| compound | theory | work per unit area to separate the interface into two free surfaces [J/m^2] | shortest distance across the interface [Å] | ΔΦ (Pt₂B relative to Ru₄Si₃) [eV] |
|---|---|---|---|---|
| P63/mmc Pt2B(0001) on Pnma Ru4Si3(001) | r²SCAN+rVV10 | 4.01 | 2.42 | 0.761 |